(11-20)-oriented rhombohedral NaSnP surface (R3m) by r²SCAN+rVV10 => IP 3.99 eV